When monoclinic TaCuSrS4 (110) (P21/m) (thickness t = 9.2 Å) is calculated with BLYP+U (remark: doubtful: it includes the strain energy of another functional's geometry), the surface energy per unit area is 0.21 J m⁻².
When the (11-20) surface of CuGeAsSe (R3m) (3.9 Å film) is calculated with BEEF-vdW (remark: doubtful: it includes the strain energy of another functional's geometry), the surface energy per unit area is 0.38 J m⁻².